With HSE06 on r2SCAN geometries, we obtain for an In atom (bonded to 6 O at 2.12 to 2.59 Å) in InGaZnO4 in the amorphous phase (quenched structure 7, no defects) (remark: such values missed their lab check, which had only other elements; a learned potential made the glass) a C_Q(¹¹⁵In) of -199 MHz.